Sr3Al2P4 [C2/c], (001) surface | DFT-r2SCAN | surface energy per unit area 0.74 J/m^2
indium gallium tantalum telluride InGaTa4Te4 [No. 10] | DFT-r2SCAN | E_form -0.36 eV per atom
praseodymium platinum boride PrPt6B2 [No. 191] | DFT-r2SCAN | E_form -0.68 eV per atom
Hf5Au2Zn intermetallic [No. 129] | DFT-r2SCAN | E_form -0.38 eV per atom